Computed values

According to HSE06 on r2SCAN geometries, lithium interstitial at the Ga-core 90-degree Shockley partial in cubic GaP [F$\bar{4}$3m] (Burgers vector 1/6⟨112⟩, line along ⟨110⟩, glide plane (111), core structure: glide set, with the double-period reconstruction, one defect per 15.4 Å of line) (remark: not checked against measurements) has a lowest-formation-energy charge state in the dislocation core, E$_{F}$ at midgap of 1 e and an equilibrium charge state q in the bulk for E$_{F}$ = E$_{VBM}$ + E$_{g}$/2 of 1 e. At the r²SCAN level, an extra Rh atom in borophosphosilicate glass with three B and two P to 14 Si (Fermi level at mid-gap) (remark: not checked against measurements; the glass is a bond-switching model) shows a minimum-energy charge state q of 1 e.